First-principles data

Crystal & Space group & System & Method & Remark & Result \\
\hline
BiCrTiO6 & P42nm & - & r2SCAN + spin-orbit coupling & - & magnetocrystalline anisotropy coefficient -0.11 MJ/m³; magnetic anisotropy energy (MAE) -0.068 meV per magnetic atom \\
AgCuHgGeSe4 & I-4 & - & r2SCAN+rVV10 & - & magnitude of e²qQ/h at the Ge site 0.791 MHz; highest nuclear quadrupole resonance frequency of germanium 0.132 MHz \\
Cs3 Nb2 O8 Pu1 & P-3m1 & - & r2SCAN+U & - & E above hull 3 meV per atom \\
Cu4 Fe1 Pt5 & P4/mmm & - & r2SCAN + spin-orbit coupling & - & μ$_{orb}$ of Fe (spins ∥ c) 0.053 μB; orbital magnetic moment of iron with spins along the a axis 0.057 μB \\
α-quartz GeO$_2$ & P3$_1$21 & phosphorus–yttrium defect pair ($\mathrm{P_{Ge}}$–$\mathrm{Y_{Ge}}$) & HSE & the host may rearrange around P_Ge–Y_Ge(+2) & (+2/+1) double donor level above the valence band 0.58 eV; (+2/+1) double donor level below the conduction band 4.97 eV \\
Gd1 Pd2 Si2 & I4/mmm & - & r²SCAN & - & color coordinate a* 1 \\
Y2CoIn & P4/mmm & - & r2SCAN + spin-orbit coupling & - & μ$_{orb}$ of Y (spins ∥ c) -0.010 μB; μ$_{orb}$ of In (spins ∥ c) -0.003 μB; orbital magnetic moment of yttrium with spins along the a axis -0.006 μB \\
α-Ga4GeO8 & C2/m & Sb on Ge's site, in the growth that favours it most & r2SCAN with HSE06 band edges & further charges may be stable & formation energy (charge +1, Fermi level at VBM) -2.72 eV; formation energy (charge -1, Fermi level at VBM) 5.74 eV \\